DFT results

Calculations on a C atom (bonded to 3 H and C) of intact adsorbed EtOH on bare amorphous HfO2 (coverage 0.84 per nm²) with HSE06 ΔSCF on r²SCAN+rVV10 geometries (remark: not checked against measurements; one small patch, and a learned potential made the glass; at best metastable, as a reacted form is lower) yield a core-level C 1s binding-energy shift (relative to C bonded to 3 H and C in gaseous EtOH) of -0.12 eV.
With r²SCAN ΔSCF on r²SCAN+rVV10 geometries, we obtain for a C atom (in C2H7GaN; bonded to 3 H and C) of the adsorbed product of the step O-GaEt2* + NH3 → O-GaEt(NH2)* + C2H6 (earlier: GaEt3 binds at O-H and loses Et as C2H6) on silanol-terminated SiO2 (α-cristobalite, (101) face) with 4.9 single ≡Si–OH sites per nm² (coverage 0.61 per nm²) (remark: not checked against measurements; the product may have lower forms) a core-level C 1s binding-energy shift (relative to C bonded to 3 H and C in gaseous GaEt3) of 0.00 eV, an initial-state part of the C 1s shift (relative to C bonded to 3 H and C in gaseous GaEt3) of 0.60 eV and a final-state (screening) part of the C 1s shift (relative to C bonded to 3 H and C in gaseous GaEt3) of -0.60 eV.
With HSE06 ΔSCF on r²SCAN+rVV10 geometries, we obtain for a C atom (bonded to 2 H, C and Al; one of 3 alike) of intact adsorbed Al(iBu)3 on hydroxylated (0001) surface of α-Al2O3 with a bridging OH density of 15.3 nm⁻² (coverage 0.73 per nm²) (remark: not checked against measurements) a core-level C 1s binding-energy shift (relative to C bonded to 2 H, C and Al in gaseous Al(iBu)3) of -1.66 eV.